NbTa<sub>3</sub>O<sub>5</sub> (space group Cm, #8) was studied in r²SCAN, where its density of states within about 0.2 eV of the Fermi level equals 0.304 states/eV per atom.
Within AM05, GaCd<sub>8</sub>Si (space group P1, #1) (remark: doubtful) is found to have a density of states within about 0.2 eV of the Fermi level of 0.301 states/eV per atom.
CuMo<sub>3</sub> (space group Pm-3n, #223) (in the Mo<sub>3</sub>Pt lattice) was studied in GGA-PBEsol, where its density of states within about 0.2 eV of the Fermi level equals 0.843 states/eV per atom.
Pb<sub>4</sub>Au<sub>3</sub>CuLa<sub>2</sub> (space group P-4m2, #115) (in the La<sub>2</sub>CuAu<sub>3</sub>Sn<sub>4</sub> lattice) was studied in GGA-PBEsol (remark: doubtful), where its density of states within about 0.2 eV of the Fermi level equals 0.350 states/eV per atom.
Sc2Cd (space group I4/mmm) was studied in r²SCAN, where its density of states within about 0.2 eV of the Fermi level equals 1.419 states/eV per atom and its mean Fermi velocity equals 2.619 10⁵ m/s.
Within r2SCAN+SOC, PdFeAs (space group P4/nmm, #129) is found to have a density of states within about 0.2 eV of the Fermi level of 0.682 states/eV per atom, a largest spin moment on one atom of 2.883 μB and a largest orbital moment on one atom, in size of 0.038 μB.
A nanosheet of GeBiGaTe<sub>4</sub> was studied in WC, where its density of states within about 0.2 eV of the Fermi level equals 0.213 states/eV per atom.
InAlPSb (space group P21/m) (+1% biaxial strain in the (001) plane) was studied in LDA, where its density of states within about 0.2 eV of the Fermi level equals 0.339 states/eV per atom.